Computed values

Crystal, System, Method, Remark, Result
melt-quenched amorphous SiNO (atomic ratio Si:N:O = 40:40:20), "germanium atom occupying a silicon site, averaged over sites", HSE06 hybrid DFT, this method missed its lab check in oxides; a learned potential made the glass; often inside a band, "Et − EV, vertical transition -1 → -2 5.25 eV; EC − Et, vertical transition -1 → -2 -0.55 eV"
"melt-quenched amorphous Ge–Sb–Te–Se (14 at.% Ge, 18 at.% Sb, 51 at.% Te and 17 at.% Se)", -, r²SCAN+rVV10, a learned potential made the glass, harmonic vibrational heat capacity per unit mass at 100 K 0.179 J/g·K; harmonic vibrational heat capacity per unit mass at 150 K 0.201 J/g·K; harmonic vibrational heat capacity per unit mass at 200 K 0.211 J/g·K; harmonic vibrational heat capacity per unit mass at 250 K 0.216 J/g·K; harmonic vibrational heat capacity per unit mass at 300 K 0.219 J/g·K; harmonic vibrational heat capacity per unit mass at 400 K 0.222 J/g·K
"melt-quenched amorphous Ge–Sb–Se (32 at.% Ge, 32 at.% Sb and 36 at.% Se)", -, r²SCAN+rVV10, a learned potential made the glass; its conductivities tend to be high, minimum thermal conductivity κ_min at 300 K from the Cahill model 0.34 W/(m·K); high-T Cahill-Watson-Pohl minimum thermal conductivity 0.35 W/(m·K); longitudinal acoustic (LA) sound velocity vLA 2.77 km s⁻¹; transverse sound velocity 1.53 km s⁻¹
"melt-quenched amorphous SiN (atomic ratio Si:N = 54:46, mass density 2.725 g cm⁻³)", -, r²SCAN+rVV10, a learned potential made the glass, harmonic vibrational heat capacity per unit mass at 500 K 0.934 J/g·K; harmonic vibrational heat capacity per unit mass at 600 K 0.991 J/g·K